Computed values

Formula	System	Theory	Shortest nonbonded distance from adsorbate O to surface Ru [Å]	Largest change in Si-O bond length on adsorption [Å]
Si(nPr)(OMe)3 adsorbed on Ru(0001), with a full layer of H in fcc hollows	intact molecule, surface coverage 0.63 nm^-2	r2SCAN+rVV10	3.23	0.010